Computed values

According to HSE06+D3(BJ), triclinic C$_{6}$H$_{11}$NO$_{2}$ (space group P$\bar{1}$) has a calculated E$_{g}$ of 6.60 eV.

According to HSE06, orthorhombic Ca$_{2}$CdO$_{3}$ (space group Immm) has a calculated E$_{g}$ of 3.58 eV.

At the r2SCAN level, tetragonal RbKTiCl$_{6}$ (space group I$\bar{4}$) (cell parameters taken from RbKZrCl$_{6}$) shows a calculated E$_{g}$ of 2.51 eV.

According to PBEsol+DMFT, tetragonal Ni$_{3}$Sb (space group I4/mmm) has a calculated E$_{g}$ of 0.00 eV.

At the ωB97X level, K2MoOCl5 (space group I4mm) shows a calculated E$_{g}$ of 7.83 eV.

At the HSE06 level, orthorhombic SbAl$_{4}$PAs$_{4}$ (space group Imm2) (at 2 gigapascals) shows a calculated E$_{g}$ of 0.00 eV.

At the PBEsol level, orthorhombic Hf$_{3}$Sc$_{3}$Rh$_{4}$In$_{6}$ (space group Amm2) shows a calculated E$_{g}$ of 0.00 eV.

According to LDA, tetragonal TaAu$_{5}$ (space group P4/mmm) (+1.5% uniaxial deformation along [100], cell otherwise fixed) has a calculated E$_{g}$ of 0.00 eV.

According to PBEsol, hexagonal Cr$_{3}$AlN$_{2}$ (space group P6$_{3}$/mmc) (cell parameters taken from Ti$_{3}$AlN$_{2}$) has a calculated E$_{g}$ of 0.00 eV.

According to revPBE0, In2Al3As4Sb (space group Imm2) (on the lattice of Ga2Al3As4Sb) has a calculated E$_{g}$ of 2.29 eV.

At the PBEsol level, rhombohedral PbCd$_{3}$S$_{3}$Se (space group R3m) (at 2 gigapascals) shows a calculated E$_{g}$ of 1.00 eV.

According to HSE06, tetragonal Mo$_{3}$Cr$_{2}$ (space group P4/mmm) has a calculated E$_{g}$ of 0.00 eV.